DFT results

At the rVV10 level, Te_S (site 1 of 4) in S2 Sb1 [C2/m] (with 6.25% tellurium) shows a theoretical widest DOS gap near the Fermi level EF of 0.889 eV and a theoretical HOMO-LUMO gap of 0.889 eV. According to LDA, Pd1 Zn3(111) [Pm-3m] (slab thickness = 8.8 Å) (remark: doubtful: it includes the strain energy of another functional's geometry) has a surface energy σ of 1.3 J/m2. At the TM level, stibnite diantimony trisulfide shows a theoretical bandgap energy of 1.3 eV. When Sb2S3 (Pnma) is measured, the band gap is 1.7 eV (0 K). At the HSE06 level, Nb4 Rh1 Ti4 [I4/mmm] shows a DOS near EF (about ±0.4 eV) of 1.059 states/eV per atom. According to HSE06, ordered In0.5Al0.5S(100) [C2] (slab thickness = 20.0 Å) (remark: doubtful: it includes the strain energy of another functional's geometry) has a surface energy σ of -0.1 J/m2. According to rVV10, a sheet of Sn3GeSSe7 [Cm] (2 layers) (remark: doubtful: the gap is so narrow that the bands may be inverted) has a reciprocal of the direction-averaged inverse hole effective mass of 0.313 mₑ. At the SevenNet-l3i5 (machine-learned potential) level, the (110) surface of LaZn4 [Cmcm] (15.9 Å film) (remark: doubtful) shows a surface energy σ of 0.7 J/m2. At the r²SCAN+D3(BJ) level, neutral V_Hf (site 1 of 3) in Hf3 S2 Se6 Ti1 [P3m1] (48-atom simulation cell, with respect to the elemental phases) shows a ΔEf of 7.8 eV. According to PBEsol, Ge2 Mn6 P1(10-10) [P-62m] (slab thickness = 10.9 Å) has a surface energy σ of 2.3 J/m2. At the r²SCAN+rVV10 level, HfTiNi [Pnma] shows a DOS near EF (about ±0.4 eV) of 0.816 states/eV per atom. At the r2SCAN level, Fe1 Mg3 O4 [Pm-3m] shows an average volume per atom of 9 Å³ per atom. According to r2SCAN, Ga_Si in scheelite-type zirconium(IV) silicate (1 in every 10 substituted) has an a of 4.762 Å, a lattice constant c of 10.54 Å, an average distance from the dopant site to its 4 nearest neighbors of 1.837 Å and a volume change per atom of 1.048 %. At the PBEsol level, neutral V_Pd (12-fold site) in Ga1 Pd5 Zr1 [P4/mmm] (28 atoms per supercell) shows a DOS near EF (about ±0.4 eV) of 0.202 states/eV per atom. According to LDA, the (110) surface of Sr3Ca4Zn [P4/mmm] (13.7 Å film) has a DOS near EF (about ±0.2 eV) of 1.085 states/eV per atom. According to HSE12, O1 Ru1 Zr3(110) [Cmcm] (slab thickness = 9.4 Å) has a work function of 3.3 eV. According to r2SCAN, Se_S (site 1 of 3) in a sheet of Fe1 Nb2 S6 (1 in every 18 substituted) has an a of 3.315 Å, a lattice parameter b of 17.71 Å, a distance between the outermost atomic planes of 3.623 Å, an average distance from the dopant site to its 3 nearest neighbors of 2.548 Å and a relative variation of the area per atom of 0.488 %.